Calculations on Gd2MoO6 (I-42m) with DFT-r2SCAN yield an in-plane (ab) electron effective mass of 2.4 mₑ.

With r2SCAN+U, we obtain for Li2CrVO4 (P2/m) an effective mass of electrons normal to the (100) plane of 2.2 mₑ, a conduction-band effective mass along b of 4.3 mₑ and a c-axis electron effective mass of 5.4 mₑ.

Calculations on FrMgSb (P4/nmm) with r2SCAN+rVV10 yield an in-plane (ab) electron effective mass of 0.25 mₑ and a c-axis electron effective mass of 1.1 mₑ.

With r2SCAN+U, we obtain for Ni(OH)2 (Cm) an electron mass in a direction 11° away from the perpendicular to the b–c plane of 0.49 mₑ, a me* at 11° from c of 0.51 mₑ and a conduction-band effective mass along b of 0.54 mₑ.

With DFT-r2SCAN, we obtain for CsC2N7O6 (P-1) an electron effective mass at 9° from the a axis of 11 mₑ and an effective mass of electrons at an angle of 7° to the crystallographic b axis of 17 mₑ.

Calculations on Tl3Ca2OsO6 (C2/m) with DFT-r2SCAN yield an electron m* (∥ a) of 0.16 mₑ, a conduction-band effective mass along b of 0.90 mₑ and an out-of-plane (⊥ ab) electron effective mass m* of 3.4 mₑ.

Calculations on MgPtF6 (C2/m) with r2SCAN+rVV10 yield an electron effective mass along a direction 6° from [101] of 1.5 mₑ, a conduction-band effective mass along b of 6.2 mₑ and an electron effective mass along a direction 6° from [10−1] of 18 mₑ.

With r2SCAN+rVV10, we obtain for C14H18Cl2N2O2 (P-1) an electron effective mass along a direction 17° from [110] of 1.7 mₑ, an electron effective mass at 20° from the a axis of 2.5 mₑ and an out-of-plane (⊥ ab) electron effective mass m* of 48 mₑ.

Calculations on La2NiGaSe5 (Cmc21) with DFT-r2SCAN yield an electron m* (∥ a) of 0.34 mₑ, a c-axis electron effective mass of 0.97 mₑ and a conduction-band effective mass along b of 12 mₑ.

With DFT-r2SCAN, we obtain for ScTiTaO6 (P4_2nm) an in-plane (ab) electron effective mass of 3.8 mₑ and a c-axis electron effective mass of 1.4 mₑ.

Calculations on Pb2ZnSi2O7 (P-421m) with DFT-r2SCAN yield an in-plane (ab) electron effective mass of 0.41 mₑ and a c-axis electron effective mass of 0.36 mₑ.

With r2SCAN+U+rVV10, we obtain for NaHgMnCl5 (C2/c) an electron effective mass along a direction 5° from [10−1] of 0.52 mₑ, a conduction-band effective mass along b of 0.71 mₑ and an electron effective mass along a direction 9° from [101] of 0.74 mₑ.

With DFT-r2SCAN, we obtain for Gd6IrO12 (R-3) an in-plane (ab) electron effective mass of 34 mₑ and a c-axis electron effective mass of 18 mₑ.

Calculations on RaGdFe2O5 (P4/mmm) with r2SCAN+U yield an in-plane (ab) electron effective mass of 7.6 mₑ and a c-axis electron effective mass of 7.1 mₑ.

Calculations on Rb2VCl4F (P4/mmm) with r2SCAN+U+rVV10 yield a c-axis electron effective mass of 37 mₑ.

With DFT-r2SCAN, we obtain for YAgO2 (R-3m) an in-plane (ab) electron effective mass of 0.98 mₑ and a c-axis electron effective mass of 0.39 mₑ.

Calculations on Rb2KRuOF5 (I4mm) with DFT-r2SCAN yield an in-plane (ab) electron effective mass of 18 mₑ.

With r2SCAN+rVV10, we obtain for HgAsS2 (C2) a me* at 16° from c of 0.30 mₑ, a conduction-band effective mass along b of 0.97 mₑ and an electron mass in a direction 16° away from the perpendicular to the b–c plane of 1.4 mₑ.

With r2SCAN+U, we obtain for CsGdNiO3 (Cmcm) an electron m* (∥ a) of 2.7 mₑ, a conduction-band effective mass along b of 11 mₑ and a c-axis electron effective mass of 50 mₑ.

With r2SCAN+rVV10, we obtain for Cs2DyErSe4 (P-3m1) an in-plane (ab) electron effective mass of 0.45 mₑ and a c-axis electron effective mass of 0.55 mₑ.

With DFT-r2SCAN, we obtain for Rb2SrNpO4 (P2/m) a conduction-band effective mass along b of 5.7 mₑ.

Calculations on Mg2ZnP2 (P3m1) with DFT-r2SCAN yield an in-plane (ab) electron effective mass of 0.27 mₑ and a c-axis electron effective mass of 0.29 mₑ.

With r2SCAN+rVV10, we obtain for CsAuSe3 (C2/c) an effective mass of electrons at an angle of 6° to the normal of the ab plane of 0.29 mₑ, a conduction-band effective mass along b of 0.40 mₑ and an electron effective mass at 6° from the a axis of 0.72 mₑ.

Calculations on C26H8F2N4S4 (P-1) with r2SCAN+rVV10 yield an effective mass of electrons at an angle of 4° to the crystallographic b axis of 0.63 mₑ and an electron effective mass along a direction 19° from [101] of 3.2 mₑ.

Calculations on Ba4BiInO8 (Cmmm) with DFT-r2SCAN yield a conduction-band effective mass along b of 0.54 mₑ, an electron m* (∥ a) of 0.64 mₑ and a c-axis electron effective mass of 0.69 mₑ.

With r2SCAN+rVV10, we obtain for C15H18O3S (P2_1) a conduction-band effective mass along b of 3.5 mₑ, an electron mass in a direction 5° away from the perpendicular to the b–c plane of 11 mₑ and a me* at 5° from c of 31 mₑ.

Calculations on Sr2TmNbO6 (Imm2) with DFT-r2SCAN yield a conduction-band effective mass along b of 0.58 mₑ, an electron m* (∥ a) of 1.3 mₑ and a c-axis electron effective mass of 1.4 mₑ.

Calculations on AgBeF3 (C2/c) with DFT-r2SCAN yield an electron effective mass along a direction 2° from [10−1] of 0.71 mₑ and an effective electron mass m*e (⊥ to that direction) of 0.64 mₑ.

With r2SCAN+U, we obtain for CuCr3O8 (C2/m) an electron effective mass along a direction 5° from [10−1] of 2.4 mₑ, a conduction-band effective mass along b of 4.4 mₑ and an electron effective mass along a direction 9° from [101] of 5.0 mₑ.

Calculations on barium perrhenate (P-3m1) with r2SCAN+rVV10 yield an in-plane (ab) electron effective mass of 1.5 mₑ and a c-axis electron effective mass of 2.2 mₑ.

Calculations on MnIn2Cl4 (Pbam) with r2SCAN+U+rVV10 yield a c-axis electron effective mass of 0.20 mₑ, an electron m* (∥ a) of 1.1 mₑ and a conduction-band effective mass along b of 2.2 mₑ.

With r2SCAN+rVV10, we obtain for Cs4Ge3Br10 (I4/mmm) an in-plane (ab) electron effective mass of 0.16 mₑ and a c-axis electron effective mass of 17 mₑ.